Simulation summary

| crystal | symmetry | case | observed | theory | result |
|---|---|---|---|---|---|
| Li₇F | R3̄m | - | - | r2SCAN+rVV10 | density 0.83 g/cm³; energy above competing phases 36 meV/atom; cohesive energy 2.29 eV/atom; states at Fermi level 0.32 per eV per atom |
| Ni₃Pd₃Ge₂As | P6̄2m | - | - | r²SCAN | density 9.82 g/cm³; cohesive energy 4.48 eV/atom; states at Fermi level 0.22 per eV per atom |
| LiTiSiAs | P4/nmm | - | - | r²SCAN | density 4.37 g/cm³; energy above competing phases 61 meV/atom; cohesive energy 4.16 eV/atom; states at Fermi level 0.25 per eV per atom |
| LaAl₃C₃ | P6₃/mmc | - | - | r²SCAN | density 4.52 g/cm³; energy above competing phases 39 meV/atom; cohesive energy 5.63 eV/atom; states at Fermi level 0.06 per eV per atom |
| LiCaAuSn | F4̄3m | - | - | GGA-PBEsol | density 7.58 g/cm³; states at Fermi level 0.12 per eV per atom |
| Cs₂MgSiCl₆ | Fm3̄m | - | - | r2SCAN+rVV10 | density 3.29 g/cm³; energy above competing phases 169 meV/atom; cohesive energy 3.46 eV/atom |
| K₂CoPt₃Te₆ | P3̄m1 | - | - | r2SCAN+rVV10 | density 7.35 g/cm³; energy above competing phases 68 meV/atom; cohesive energy 3.89 eV/atom; states at Fermi level 0.33 per eV per atom |
| CsSbSCl₂ | Cm | - | - | r2SCAN+rVV10 | density 3.63 g/cm³; energy above competing phases 102 meV/atom; cohesive energy 3.13 eV/atom |
| CsCu₄S₃ | P4/mmm | - | - | r²SCAN | density 5.31 g/cm³; energy above competing phases 9 meV/atom; cohesive energy 3.67 eV/atom; states at Fermi level 0.49 per eV per atom |
| In₄Sn | I4/m | - | - | r2SCAN+rVV10 | density 7.39 g/cm³; cohesive energy 2.77 eV/atom; states at Fermi level 0.45 per eV per atom |
| Y2CuO5 | I4/m | no spin | - | r2SCAN+rVV10 | density 4.98 g/cm³; cohesive energy 5.89 eV/atom |
| AlB2-type HfB2 | P6/mmm | - | density 11.01 g/cm³, cohesive energy 7.24 eV per atom (hexagonal, atomization energy from thermochemical data at 298 K) | r²SCAN | density 11.20 g/cm³; energy above competing phases -273 meV/atom; cohesive energy 7.34 eV/atom; states at Fermi level 0.09 per eV per atom |
| Pd₂Sb | Fm3̄m | - | Pd2Sb (naldrettite, Cmc21): density 10.694 g/cm³ (calculated from X-ray cell) | r²SCAN | density 9.50 g/cm³; energy above competing phases 90 meV/atom; cohesive energy 3.94 eV/atom; states at Fermi level 0.55 per eV per atom |
| Ac₄Pb₃ | I4̄3d | - | - | r2SCAN+rVV10 | density 9.43 g/cm³; energy above competing phases -36 meV/atom; cohesive energy 4.31 eV/atom; states at Fermi level 0.03 per eV per atom |
| Li₁₉Nb₃Rh₂Te₅ | P4mm | - | - | r²SCAN | density 3.46 g/cm³; energy above competing phases 35 meV/atom; cohesive energy 3.12 eV/atom; states at Fermi level 0.28 per eV per atom |
| AuSbO₃ | C2/m | - | - | r2SCAN+rVV10 | density 8.02 g/cm³; energy above competing phases 76 meV/atom; cohesive energy 4.03 eV/atom; states at Fermi level 0.03 per eV per atom |